Compound & Space group & Case & Theory & Result \\
\hline
wolframite-type ScTaO4 & P2/c & (010) surface, 17.0 Å film & r2SCAN & electron affinity 2.74 eV \\
MgCd2S3(11-20) slab & P3m1 & 8.2 Å thick & PBEsol & ionization potential 6.17 eV \\
tetragonal barium dioxide(001) slab & I4/mmm & 3.5 Å thick & PBE & mean distance to the nearest neighbour 1.957 Å; distance between the film's outermost nuclei 1.522 Å; shortest distance between two atoms 1.522 Å \\
Al5CuO8 & Pmna & - & PBEsol & energy of formation -2.68 eV per atom \\
CSi7 & P-4m2 & neutral antisite Si on the C sublattice (SiC), 32 atoms per supercell & r2SCAN & density of states within about 0.4 eV of the Fermi level 0.044 states/eV per atom \\
ZnCuO2 & P3m1 & neutral interstitial Li atom (Li(i)), 36 atoms per supercell & PBEsol & largest shift of a host atom 0.416 Å \\
tin monocarbide (SnC) & Pnnm & (001) surface, 3.5 Å thick & PW91 & electron affinity 4.06 eV \\
Mg2GeSiN4 & I-4 & neutral Si vacancy, 40-atom cell & PBE & net spin moment of the cell 4 μB; largest spin moment on one atom 0.729 μB \\